DFT results

With mBEEF, we obtain for a neutral W vacancy (V_{W}) (site 1 of 3) in monoclinic W3MoC2 (P2/m) (36-atom supercell, elemental reference states) (remark: doubtful: it includes the strain energy of another functional's geometry) a ΔEf of 2.09 eV.